mBEEF run on Ir1 Sr2, thin (110)-oriented layer, ~8 Å thick, outermost Ir replaced by Co (remark: doubtful) finished: vacuum work function = 2.75 eV
HSE12s run on Ag6 Pt5 (space group No. 8), substitutional palladium on the platinum site (next to 8 Ag and 4 Pt), 1 of 15 replaced finished: density of states within about 0.4 eV of the Fermi energy = 0.344 states/eV per atom
PET-OMAD-S (machine-learned potential) run on Cs4 La4 S1 Se3 Te4 (space group No. 160) finished: Debye temperature from elastic constants = 158.7 K
optB88-vdW run on Zr2Co3Al (space group P63/mmc), Pt substituting for Co, 5.56% Pt (remark: doubtful: the average over energy may be far from the value at the Fermi level itself, and can even change the other way) finished: density of states within about 0.4 eV of the Fermi energy = 0.955 states/eV per atom
LDA run on B1 Cu1 S1 Se1 (space group No. 24), substitutional arsenic on the sulfur site, 1 of 8 replaced (remark: doubtful: the moment doesn't fit the electron count, so bands are partly filled on this k-mesh) finished: computed largest spacing between adjacent energy levels near the Fermi level = 1.450 eV, computed energy of the lowest unoccupied state relative to the highest occupied state = 0.000 eV
HSE06 run on B1 Rb1 S3 (space group No. 14), substitutional cesium on the rubidium site, 1 of 8 replaced finished: computed largest spacing between adjacent energy levels near the Fermi level = 3.500 eV, computed energy of the lowest unoccupied state relative to the highest occupied state = 3.500 eV
r2SCAN run on Hf1 Te6 Ti2, two-dimensional (2D) nanosheet (remark: doubtful) finished: highest spin magnetic moment among all atomic sites = 0.064 μ_B
PBEsol run on BaMg2Bi2 (space group I4/mmm) (remark: without LO-TO splitting) finished: highest Γ-point phonon frequency = 239 cm-1
r2SCAN run on Mo2 Si3 Ta2 W1 (space group No. 15), neutral silicon vacancy defect (next to 4 Mo, 2 Si and 4 Ta), supercell size: 32 atoms finished: mean outward displacement of first-shell atoms from the defect site = -0.026 Å, largest displacement magnitude among host-lattice atoms = 0.067 Å
SevenNet-0 (machine-learned potential) run on Fe1 Mo4 Nb5 (space group No. 123) finished: formation energy per atom = -0.18 eV atom⁻¹
r2SCAN run on Cu3In (space group P63/mmc), (0001) surface, 8.6 Å film finished: density of states within about 0.2 eV of the Fermi energy = 0.357 states/eV per atom
r2SCAN run on As2 In5 Sb3 (1 0 0) surface (space group No. 44), t_film = 9.0 Å finished: computed band gap = 1.10 eV; vs measured: bulk InAs0.4Sb0.6 (alloy, F-43m): optical gap 0.1 eV (298 K, approximate composition of gap minimum; may be raised by Moss-Burstein shift, optical absorption)
GFN1-xTB (tight binding) run on InGa2BP4 (space group Pm) finished: S-wave velocity of the polycrystalline material = 3.107 km s⁻¹, Debye temperature from elastic constants = 378.1 K
r2SCAN run on Pd6 Ta1 V1 (space group No. 123) (remark: doubtful: the average over energy may be far from the value at the Fermi level itself, and can even change the other way) finished: DOS spin polarization near EF = 83.84 %
r2SCAN run on Hf2 Mg3 Pd6 Ti1 (space group No. 65) finished: density of states within about 0.4 eV of the Fermi energy = 0.651 states/eV per atom, maximum phonon frequency at Γ (simulation cell) = 260.6 cm-1
r2SCAN+SOC run on Ba2 Bi2 Sn1 (space group No. 127), neutral tin vacancy defect, supercell size: 30 atoms finished: density of states within about 0.4 eV of the Fermi energy = 0.422 states/eV per atom